DFT results

At the Boltzmann equation in the hybrid HSE06 level, Fe₂GeO₄ (iron orthogermanate) (Fd-3m, #227) (temperature: 300, grain: 1) shows a HSE06-BTE average phonon linewidth normalized by frequency at 300 K of 1.88 % and a κC/(κP + κC) at 300 K (phonon BTE, HSE06) of 5.30 %.